First-principles data

Task: estimate the r²SCAN-L result for monoclinic TaW2S4Te2 (Cm).
Answer: density of states N(E) averaged over approximately E_F ± 0.4 eV 0.348 states/eV per atom

Task: estimate the DFT (LDA) result for tetragonal In (I4/mmm).
Answer: density of states N(E) averaged over approximately E_F ± 0.4 eV 0.420 states/eV per atom

Q: What does DFT (r2SCAN) give for cubic NaLi2Sb (110) (Fm-3m) (16.7 Å thick film)?
A: The conduction band minimum below the vacuum level is 2.60 eV.

Q: What does SevenNet-l3i5 (machine-learned potential) give for the (001) surface of YNiZn3 (P21/m) (13.0 Å film)?
A: The surface energy γ is 0.88 J m⁻².

Q: What does DFT (r2SCAN) give for monoclinic CdBe2S3 (Cc)?
A: The reciprocal of the direction-averaged inverse hole effective mass is 0.616 mₑ.

Q: What does DFT (PBEsol) give for Pb_{Sn} in D019 Ti3Sn (P6_3/mmc) (25% Pb doping)?
A: The density of states N(E) averaged over approximately E_F ± 0.4 eV is 1.228 states/eV per atom.

Q: What does EV93 give for a neutral O vacancy (4-fold site) in RbFeS2O8 (P-3) (36-atom cell) (remark: not the ground state)?
A: The net spin magnetic moment per cell is 15 μ_B and the largest local spin magnetic moment μ_spin is 4.090 μ_B.

Task: estimate the DFT (r2SCAN) result for monoclinic Y4AlS6 (C2).
Answer: atomic volume 22.2 Å^3/atom